- Cu7S3Cl4 (I-4m2): r2SCAN, from the optical spectrum plasma frequency of the conduction electrons 2.76 eV
- Na₆Zn₅Mo₁₁N₂₂ (P3m1, No. 156), wavelength: 633, thickness: 10: PBEsol, from the optical spectrum plasma frequency of the conduction electrons 2.85 eV
- Cu₂ZnBeTe₄ (I4̄2m, No. 121): r2SCAN+rVV10, from the optical spectrum plasma frequency of the conduction electrons 3.74 eV
- K3W2O7 (I4/mmm): r2SCAN+rVV10, from the optical spectrum plasma frequency of the conduction electrons 2.69 eV